Simulation summary

Compound & Case & Functional & Remark & Mean segregation energy per solute atom (segregated state minus most stable site in bulk NiSi) [eV] \\
\hline
N at the asymmetric 104° grain boundary (2 -3 5)/(-1 0 -1) in MnP-type NiSi & lowest arrangement found, 3.16 solute atoms per nm² & r²SCAN & not checked against measurements; the solute changed the boundary's structure; a lower structure may exist; may depend on the cell's size & -2.40 \\